First-principles data

monoclinic HfO$_2$ (P2$_1$/c), Si–Ta complex (Si$_{Hf}$–Ta$_{Hf}$), charge +1, atom: Ta with 7 O at 1.96 to 2.24 Å, part of the defect | HSE06 ΔSCF on r2SCAN geometries (remark: such values missed their lab check, which had only other elements; the frozen core may make Ta's shifts 10 to 20% too large) | core-level Ta 4f binding-energy shift (relative to Ta on Hf's site at charge +1) -0.40 eV
HfZrO4 (Pc), Ta on Hf's site next to interstitial H, polar orthorhombic phase, Hf and Zr in alternate (001) planes, charge 0, atom: Ta with 1 H at 1.78 Å and 7 O at 1.99 to 2.23 Å, part of the defect | PBEsol ΔSCF on r2SCAN geometries (remark: such values missed their lab check, which had only other elements; the frozen core may make Ta's shifts 10 to 20% too large) | core-level Ta 4f binding-energy shift (relative to Ta on Hf's site at charge +1) -0.73 eV